First-principles data

amorphous InGaZnO4 quenched at 3 K/ps, O atom (neighbours Ga at 1.87 Å (which has 4 O), Zn at 2.09 Å (4 O), In at 2.15 Å (5 O), In at 2.27 Å (6 O); 2.25 Å from the defect) at an O vacancy (charge +2; the missing O was bonded to 2 In, 1 Ga and 1 Zn; nearest metals In at 2.0 Å, Zn at 2.1 Å, Ga at 2.3 Å, In at 2.8 Å and In at 2.8 Å); r2SCAN meta-GGA (remark: not checked against measurements; a learned potential made the glass; includes a lasting rearrangement of the glass; without the cell's charged background, about 0.2 eV higher per unit of positive charge; with the core hole its sign may differ); O 1s binding energy shift in the initial-state approximation, relative to the O mean in the pristine film 0.17 eV; defect-induced initial-state shift in the O 1s binding energy of the same atom 0.67 eV
amorphous In-Ga-Zn oxide (In:Ga:Zn = 1:2:1), O atom (bonded to 2 In and 1 Ga; 3.92 Å from the defect) at interstitial H (charge +1; as a hydroxyl; nearest metals Ga at 2.4 Å, Zn at 2.7 Å, In at 2.7 Å, Ga at 2.8 Å and In at 3.0 Å); r2SCAN meta-GGA (remark: not checked against measurements; a learned potential made the glass; without the cell's charged background, about 0.2 eV higher per unit of positive charge; with the core hole its sign may differ); O 1s binding energy shift in the initial-state approximation, relative to the O mean in the pristine film -0.03 eV; defect-induced initial-state shift in the O 1s binding energy of the same atom 0.09 eV
amorphous InGaZnO_x (In/Ga/Zn molar ratio 4/2/3), O atom (bonded to 2 In and 2 Zn; 3.63 Å from the defect) at interstitial H (charge -1; as a hydroxyl; nearest metals In at 2.6 Å, In at 2.8 Å, Zn at 2.8 Å, In at 2.9 Å and Zn at 3.0 Å); r2SCAN meta-GGA (remark: not checked against measurements; a learned potential made the glass; it may ionize in a larger cell; metals trap two of the electrons, and in HSE06 such forms are almost never as stable as charge +1; without the cell's charged background, about 0.2 eV higher per unit of positive charge; with the core hole its sign may differ); O 1s binding energy shift in the initial-state approximation, relative to the O mean in the pristine film -0.03 eV; defect-induced initial-state shift in the O 1s binding energy of the same atom 0.08 eV
amorphous In-Zn oxide (In:Zn = 2:1), O atom (bonded to 4 In; 3.26 Å from the defect) at an O vacancy holding two H (charge +2; as one H on metal and a hydroxyl; the missing O was bonded to 4 In; nearest metals In at 2.1 Å, In at 2.2 Å, In at 2.7 Å, In at 3.1 Å and In at 3.5 Å); r2SCAN meta-GGA (remark: not checked against measurements; a learned potential made the glass; without the cell's charged background, about 0.2 eV higher per unit of positive charge; with the core hole its sign may differ); O 1s binding energy shift in the initial-state approximation, relative to the O mean in the pristine film 0.57 eV; defect-induced initial-state shift in the O 1s binding energy of the same atom -0.09 eV
amorphous Ga-Zn oxide (Ga:Zn = 1:1), O atom (bonded to 1 Ga and 2 Zn; 3.78 Å from the defect) at an O vacancy (charge +2; the missing O was bonded to 1 Ga and 3 Zn; nearest metals Ga at 2.5 Å, Zn at 2.6 Å, Zn at 2.7 Å, Zn at 2.8 Å and Ga at 3.6 Å); r2SCAN meta-GGA (remark: not checked against measurements; a learned potential made the glass; includes a lasting rearrangement of the glass; without the cell's charged background, about 0.2 eV higher per unit of positive charge; with the core hole its sign may differ); O 1s binding energy shift in the initial-state approximation, relative to the O mean in the pristine film -0.32 eV; defect-induced initial-state shift in the O 1s binding energy of the same atom 0.21 eV
In-Ga-O in the amorphous phase (In:Ga at. ratio 1:1), O atom (bonded to 3 In and 1 Ga; 2.77 Å from the defect) at an O vacancy holding one H (charge +1; as H on metal; the missing O was bonded to 2 In and 2 Ga; nearest metals In at 2.2 Å, Ga at 2.4 Å, Ga at 2.4 Å, In at 2.8 Å and Ga at 3.4 Å); r2SCAN meta-GGA (remark: not checked against measurements; a learned potential made the glass; without the cell's charged background, about 0.2 eV higher per unit of positive charge; with the core hole its sign may differ); O 1s binding energy shift in the initial-state approximation, relative to the O mean in the pristine film -0.40 eV; defect-induced initial-state shift in the O 1s binding energy of the same atom -0.08 eV
amorphous InGaZnO_x (In/Ga/Zn molar ratio 1/3/6), O atom (bonded to 3 Zn; 2.84 Å from the defect) at an O vacancy holding two H (charge +2; as one H on metal and a hydroxyl; the missing O was bonded to 1 Ga and 3 Zn; nearest metals Ga at 1.8 Å, Zn at 2.1 Å, Zn at 2.3 Å, Zn at 2.8 Å and Zn at 3.3 Å); r2SCAN meta-GGA (remark: not checked against measurements; a learned potential made the glass; the structure isn't a minimum in HSE06; without the cell's charged background, about 0.2 eV higher per unit of positive charge; with the core hole its sign may differ); O 1s binding energy shift in the initial-state approximation, relative to the O mean in the pristine film -0.34 eV; defect-induced initial-state shift in the O 1s binding energy of the same atom -0.02 eV
amorphous In-Ga-Zn oxide (In:Ga:Zn = 4:1:1), O atom (bonded to 2 In and 1 Ga; 3.99 Å from the defect) at interstitial H (charge +1; as a hydroxyl; nearest metals In at 2.4 Å, In at 2.6 Å, In at 2.7 Å, Zn at 2.7 Å and In at 3.1 Å); r2SCAN meta-GGA (remark: not checked against measurements; a learned potential made the glass; without the cell's charged background, about 0.2 eV higher per unit of positive charge; with the core hole its sign may differ); O 1s binding energy shift in the initial-state approximation, relative to the O mean in the pristine film 0.10 eV; defect-induced initial-state shift in the O 1s binding energy of the same atom 0.05 eV
Ga-Zn-O in the amorphous phase (Ga:Zn at. ratio 5:1), O atom (bonded to 3 Ga; 3.52 Å from the defect) at an O vacancy holding two H (charge 0; as two H on metals; the missing O was bonded to 2 Ga and 2 Zn; nearest metals Zn at 1.8 Å, Ga at 2.0 Å, Ga at 2.1 Å, Zn at 2.3 Å and Ga at 3.3 Å); r2SCAN meta-GGA (remark: not checked against measurements; a learned potential made the glass; with the core hole its sign may differ); O 1s binding energy shift in the initial-state approximation, relative to the O mean in the pristine film -0.17 eV; defect-induced initial-state shift in the O 1s binding energy of the same atom -0.09 eV
Ga-Zn-O in the amorphous phase (Ga:Zn at. ratio 2:1), O atom (neighbours Zn at 1.95 Å (which has 4 O), Zn at 1.98 Å (4 O), Zn at 2.09 Å (3 O), Zn at 2.09 Å (5 O); 2.67 Å from the defect) at interstitial H (charge -1; as H on metal; nearest metals Zn at 1.7 Å, Zn at 1.8 Å, Zn at 1.9 Å, Ga at 3.1 Å and Ga at 3.5 Å); r2SCAN meta-GGA (remark: not checked against measurements; a learned potential made the glass; usually not the lowest form at this charge; includes a lasting rearrangement of the glass; without the cell's charged background, about 0.2 eV higher per unit of positive charge; with the core hole its sign may differ); O 1s binding energy shift in the initial-state approximation, relative to the O mean in the pristine film -0.67 eV; defect-induced initial-state shift in the O 1s binding energy of the same atom 0.56 eV
In-Ga-O in the amorphous phase (In:Ga at. ratio 2:1), O atom (bonded to 3 In and 1 Ga; 3.60 Å from the defect) at interstitial H (charge -1; as H on metal; nearest metals In at 1.8 Å, In at 2.2 Å, Ga at 2.3 Å, In at 2.6 Å and Ga at 3.5 Å); r2SCAN meta-GGA (remark: not checked against measurements; a learned potential made the glass; usually not the lowest form at this charge; without the cell's charged background, about 0.2 eV higher per unit of positive charge; with the core hole its sign may differ); O 1s binding energy shift in the initial-state approximation, relative to the O mean in the pristine film 0.02 eV; defect-induced initial-state shift in the O 1s binding energy of the same atom -0.04 eV
amorphous InGaZnO_x (In/Ga/Zn molar ratio 3/2/1), O atom (bonded to 3 In and 1 Ga; 3.01 Å from the defect) at an O vacancy holding one H (charge +1; as H on metal; the missing O was bonded to 2 In and 2 Ga; nearest metals In at 2.0 Å, Ga at 2.3 Å, In at 2.3 Å, Ga at 2.4 Å and In at 2.9 Å); r2SCAN meta-GGA (remark: not checked against measurements; a learned potential made the glass; without the cell's charged background, about 0.2 eV higher per unit of positive charge; with the core hole its sign may differ); O 1s binding energy shift in the initial-state approximation, relative to the O mean in the pristine film 0.13 eV; defect-induced initial-state shift in the O 1s binding energy of the same atom 0.06 eV
amorphous Ga2O3 (a-Ga2O3), O atom (bonded to 3 Ga; 3.29 Å from the defect) at an O vacancy holding one H (charge +1; as H on metal; the missing O was bonded to 3 Ga; nearest metals Ga at 1.8 Å, Ga at 1.9 Å, Ga at 2.4 Å, Ga at 3.3 Å and Ga at 3.6 Å); r2SCAN meta-GGA (remark: not checked against measurements; a learned potential made the glass; without the cell's charged background, about 0.2 eV higher per unit of positive charge; with the core hole its sign may differ); O 1s binding energy shift in the initial-state approximation, relative to the O mean in the pristine film 0.44 eV; defect-induced initial-state shift in the O 1s binding energy of the same atom 0.20 eV
amorphous InGaZnO_x (In/Ga/Zn molar ratio 1/3/2), O atom (bonded to 1 In and 2 Ga; 3.38 Å from the defect) at interstitial H (charge +1; as a hydroxyl; nearest metals Ga at 2.5 Å, Zn at 2.7 Å, In at 2.8 Å, Ga at 3.4 Å and Ga at 3.4 Å); r2SCAN meta-GGA (remark: not checked against measurements; a learned potential made the glass; without the cell's charged background, about 0.2 eV higher per unit of positive charge; with the core hole its sign may differ); O 1s binding energy shift in the initial-state approximation, relative to the O mean in the pristine film 0.14 eV; defect-induced initial-state shift in the O 1s binding energy of the same atom 0.07 eV
amorphous InGaZnO_x (In/Ga/Zn molar ratio 3/1/1), O atom (bonded to 2 In and 1 Zn; to 2 In and 2 Zn without the defect; 2.99 Å from the defect) at an O vacancy holding one H (charge -1; as H on metal; the missing O was bonded to 2 In and 1 Zn; nearest metals Ga at 1.1 Å, Zn at 1.8 Å, Zn at 2.0 Å, In at 3.3 Å and Zn at 3.4 Å); r2SCAN meta-GGA (remark: not checked against measurements; a learned potential made the glass; it may ionize in a larger cell; metals trap two of the electrons, and in HSE06 such forms are almost never as stable as charge +1; without the cell's charged background, about 0.2 eV higher per unit of positive charge; with the core hole its sign may differ); O 1s binding energy shift in the initial-state approximation, relative to the O mean in the pristine film -0.01 eV; defect-induced initial-state shift in the O 1s binding energy of the same atom 0.10 eV
amorphous InGaZnO_x (In/Ga/Zn molar ratio 2/1/3), O atom (neighbours Ga at 1.86 Å (which has 4 O), Zn at 2.10 Å (4 O), Zn at 2.19 Å (4 O), In at 2.19 Å (5 O); 2.37 Å from the defect) at an O vacancy (charge 0; the missing O was bonded to 2 In, 1 Ga and 1 Zn; nearest metals In at 1.9 Å, In at 2.2 Å, Ga at 2.4 Å, Zn at 3.0 Å and Zn at 3.4 Å); r2SCAN meta-GGA (remark: not checked against measurements; a learned potential made the glass; includes a lasting rearrangement of the glass; with the core hole its sign may differ); O 1s binding energy shift in the initial-state approximation, relative to the O mean in the pristine film 0.54 eV; defect-induced initial-state shift in the O 1s binding energy of the same atom 0.42 eV
amorphous InGaZnO_x (In/Ga/Zn molar ratio 3/1/2), O atom (bonded to 2 In and 1 Zn; to 3 In and 1 Zn without the defect; 3.35 Å from the defect) at interstitial H (charge -1; as a hydroxyl; nearest metals Zn at 2.3 Å, Zn at 2.5 Å, In at 2.6 Å, In at 2.6 Å and In at 2.9 Å); r2SCAN meta-GGA (remark: not checked against measurements; a learned potential made the glass; it may ionize in a larger cell; metals trap two of the electrons, and in HSE06 such forms are almost never as stable as charge +1; without the cell's charged background, about 0.2 eV higher per unit of positive charge; with the core hole its sign may differ); O 1s binding energy shift in the initial-state approximation, relative to the O mean in the pristine film -0.67 eV; defect-induced initial-state shift in the O 1s binding energy of the same atom 0.04 eV
amorphous InGaZnO_x (In/Ga/Zn molar ratio 5/1/3), O atom (bonded to 2 In and 1 Ga; 2.85 Å from the defect) at an O vacancy (charge +2; the missing O was bonded to 2 In and 1 Zn; nearest metals Zn at 2.2 Å, In at 2.3 Å, In at 2.7 Å, Zn at 3.2 Å and In at 3.3 Å); r2SCAN meta-GGA (remark: not checked against measurements; a learned potential made the glass; without the cell's charged background, about 0.2 eV higher per unit of positive charge; with the core hole its sign may differ); O 1s binding energy shift in the initial-state approximation, relative to the O mean in the pristine film 0.70 eV; defect-induced initial-state shift in the O 1s binding energy of the same atom 0.45 eV
In-Zn-O in the amorphous phase (In:Zn at. ratio 1:1), O atom (bonded to 4 In; 3.71 Å from the defect) at an O vacancy holding one H (charge +1; as H on metal; the missing O was bonded to 3 In and 1 Zn; nearest metals Zn at 2.0 Å, In at 2.2 Å, In at 2.2 Å, In at 2.7 Å and Zn at 3.3 Å); r2SCAN meta-GGA (remark: not checked against measurements; a learned potential made the glass; without the cell's charged background, about 0.2 eV higher per unit of positive charge; with the core hole its sign may differ); O 1s binding energy shift in the initial-state approximation, relative to the O mean in the pristine film -0.05 eV; defect-induced initial-state shift in the O 1s binding energy of the same atom 0.04 eV
In-Ga-O in the amorphous phase (In:Ga at. ratio 1:5), O atom (bonded to 2 Ga; to 1 In and 2 Ga without the defect; 1.52 Å from the defect) at interstitial H (charge -1; as a hydroxyl; nearest metals Ga at 2.5 Å, Ga at 2.5 Å, Ga at 2.7 Å, Ga at 3.0 Å and Ga at 3.1 Å); r2SCAN meta-GGA (remark: not checked against measurements; a learned potential made the glass; metals trap two of the electrons, and in HSE06 such forms are almost never as stable as charge +1; includes a lasting rearrangement of the glass; without the cell's charged background, about 0.2 eV higher per unit of positive charge; with the core hole its sign may differ); O 1s binding energy shift in the initial-state approximation, relative to the O mean in the pristine film -0.55 eV; defect-induced initial-state shift in the O 1s binding energy of the same atom -0.30 eV
amorphous In2O3, O atom (bonded to 4 In; 3.87 Å from the defect) at interstitial H (charge -1; as a hydroxyl; nearest metals In at 2.9 Å, In at 2.9 Å, In at 2.9 Å, In at 3.0 Å and In at 3.0 Å); r2SCAN meta-GGA (remark: not checked against measurements; a learned potential made the glass; it may ionize in a larger cell; metals trap two of the electrons, and in HSE06 such forms are almost never as stable as charge +1; includes a lasting rearrangement of the glass; without the cell's charged background, about 0.2 eV higher per unit of positive charge; with the core hole its sign may differ); O 1s binding energy shift in the initial-state approximation, relative to the O mean in the pristine film 0.38 eV; defect-induced initial-state shift in the O 1s binding energy of the same atom 0.02 eV
amorphous In-Ga-Zn oxide (In:Ga:Zn = 1:1:4), O atom (bonded to 1 In, 1 Ga and 1 Zn; 3.77 Å from the defect) at an O vacancy (charge +2; the missing O was bonded to 1 In, 1 Ga and 1 Zn; nearest metals Ga at 1.9 Å, In at 2.1 Å, Zn at 2.3 Å, Zn at 3.2 Å and Zn at 3.3 Å); r2SCAN meta-GGA (remark: not checked against measurements; a learned potential made the glass; includes a lasting rearrangement of the glass; without the cell's charged background, about 0.2 eV higher per unit of positive charge; with the core hole its sign may differ); O 1s binding energy shift in the initial-state approximation, relative to the O mean in the pristine film 0.03 eV; defect-induced initial-state shift in the O 1s binding energy of the same atom -0.22 eV
In-Ga-O in the amorphous phase (In:Ga at. ratio 3:1), O atom (bonded to 4 In; 3.37 Å from the defect) at interstitial H (charge -1; as a hydroxyl; nearest metals Ga at 2.5 Å, Ga at 2.5 Å, In at 2.5 Å, In at 2.6 Å and In at 2.7 Å); r2SCAN meta-GGA (remark: not checked against measurements; a learned potential made the glass; metals trap two of the electrons, and in HSE06 such forms are almost never as stable as charge +1; without the cell's charged background, about 0.2 eV higher per unit of positive charge; with the core hole its sign may differ); O 1s binding energy shift in the initial-state approximation, relative to the O mean in the pristine film 0.36 eV; defect-induced initial-state shift in the O 1s binding energy of the same atom -0.17 eV
Ga-Zn-O in the amorphous phase (Ga:Zn at. ratio 1:2), O atom (bonded to 1 Ga and 3 Zn; 3.24 Å from the defect) at an O vacancy holding one H (charge -1; as H on metal; the missing O was bonded to 2 Ga and 2 Zn; nearest metals Ga at 1.8 Å, Zn at 2.6 Å, Zn at 2.8 Å, Zn at 3.3 Å and Zn at 3.4 Å); r2SCAN meta-GGA (remark: not checked against measurements; a learned potential made the glass; metals trap two of the electrons, and in HSE06 such forms are almost never as stable as charge +1; includes a lasting rearrangement of the glass; without the cell's charged background, about 0.2 eV higher per unit of positive charge; with the core hole its sign may differ); O 1s binding energy shift in the initial-state approximation, relative to the O mean in the pristine film 0.09 eV; defect-induced initial-state shift in the O 1s binding energy of the same atom -0.08 eV
amorphous InGaZnO_x (In/Ga/Zn molar ratio 2/1/1), O atom (bonded to 4 In; 3.59 Å from the defect) at an O vacancy holding one H (charge +1; as H on metal; the missing O was bonded to 3 In and 1 Zn; nearest metals Zn at 1.9 Å, In at 2.2 Å, In at 2.4 Å, In at 2.6 Å and In at 3.5 Å); r2SCAN meta-GGA (remark: not checked against measurements; a learned potential made the glass; without the cell's charged background, about 0.2 eV higher per unit of positive charge; with the core hole its sign may differ); O 1s binding energy shift in the initial-state approximation, relative to the O mean in the pristine film 0.40 eV; defect-induced initial-state shift in the O 1s binding energy of the same atom 0.11 eV
amorphous InGaZnO_x (In/Ga/Zn molar ratio 1/4/1), O atom (bonded to 3 Ga; 2.95 Å from the defect) at interstitial H (charge -1; as H on metal; nearest metals Ga at 1.6 Å, Ga at 2.5 Å, In at 2.7 Å, Ga at 2.9 Å and Ga at 3.4 Å); r2SCAN meta-GGA (remark: not checked against measurements; a learned potential made the glass; usually not the lowest form at this charge; without the cell's charged background, about 0.2 eV higher per unit of positive charge; with the core hole its sign may differ); O 1s binding energy shift in the initial-state approximation, relative to the O mean in the pristine film 0.24 eV; defect-induced initial-state shift in the O 1s binding energy of the same atom 0.09 eV
amorphous In-Zn oxide (In:Zn = 5:1), O atom (bonded to 4 In; 2.67 Å from the defect) at interstitial H (charge -1; as H on metal; nearest metals In at 2.0 Å, In at 2.0 Å, In at 2.7 Å, In at 3.1 Å and In at 3.2 Å); r2SCAN meta-GGA (remark: not checked against measurements; a learned potential made the glass; usually not the lowest form at this charge; includes a lasting rearrangement of the glass; without the cell's charged background, about 0.2 eV higher per unit of positive charge; with the core hole its sign may differ); O 1s binding energy shift in the initial-state approximation, relative to the O mean in the pristine film -0.28 eV; defect-induced initial-state shift in the O 1s binding energy of the same atom -0.09 eV
amorphous InGaZnO_x (In/Ga/Zn molar ratio 10/1/1), O atom (bonded to 3 In and 1 Ga; 3.23 Å from the defect) at an O vacancy (charge 0; the missing O was bonded to 3 In; nearest metals In at 1.8 Å, In at 1.8 Å, In at 3.0 Å, In at 3.2 Å and In at 3.5 Å); r2SCAN meta-GGA (remark: not checked against measurements; a learned potential made the glass; with the core hole its sign may differ); O 1s binding energy shift in the initial-state approximation, relative to the O mean in the pristine film 0.04 eV; defect-induced initial-state shift in the O 1s binding energy of the same atom -0.13 eV
In-Zn-O in the amorphous phase (In:Zn at. ratio 1:3), O atom (bonded to 2 In and 2 Zn; 3.41 Å from the defect) at interstitial H (charge -1; as H on metal; nearest metals Zn at 1.7 Å, In at 1.9 Å, Zn at 2.6 Å, Zn at 2.8 Å and Zn at 3.2 Å); r2SCAN meta-GGA (remark: not checked against measurements; a learned potential made the glass; usually not the lowest form at this charge; without the cell's charged background, about 0.2 eV higher per unit of positive charge; with the core hole its sign may differ); O 1s binding energy shift in the initial-state approximation, relative to the O mean in the pristine film 0.08 eV; defect-induced initial-state shift in the O 1s binding energy of the same atom 0.08 eV
amorphous In-Ga-Zn oxide (In:Ga:Zn = 1:1:2), O atom (bonded to 1 In, 1 Ga and 1 Zn; 3.25 Å from the defect) at an O vacancy (charge +2; the missing O was bonded to 1 In, 1 Ga and 2 Zn; nearest metals Zn at 2.4 Å, In at 2.5 Å, Zn at 2.7 Å, Zn at 2.9 Å and Ga at 3.0 Å); r2SCAN meta-GGA (remark: not checked against measurements; a learned potential made the glass; includes a lasting rearrangement of the glass; without the cell's charged background, about 0.2 eV higher per unit of positive charge; with the core hole its sign may differ); O 1s binding energy shift in the initial-state approximation, relative to the O mean in the pristine film -0.14 eV; defect-induced initial-state shift in the O 1s binding energy of the same atom 0.07 eV